First-principles data

[AM05] Rb2LiAsF6 (Fm-3m), -3.6% uniaxial strain along [001]: V/N = 15 Å3/atom
[GGA-PBEsol] ordered Ge0.5Si3.5C (No. 44), 3 GPa: V/N = 14 Å3/atom
[r²SCAN] Ca3ZrTiRuO9 (No. 38): V/N = 12 Å3/atom
[MACE-MPA-0 (machine-learned potential)] CaCoNiSiGe (No. 99): V/N = 16 Å3/atom